First-principles data

Within MACE-MPA-0 (machine-learned potential), a neutral O vacancy (next to 1 Ir) in Sc2IrInO8 (Cmmm) (24-atom cell, from the pure elements) is found to have a formation enthalpy of 1.6 eV.

A Vac_Pt⁰ center in Pt2CuZn (#139) (pure-element reservoirs, 32-atom supercell) was studied in PET-OMAD-S (machine-learned potential), where its formation enthalpy equals 1.4 eV.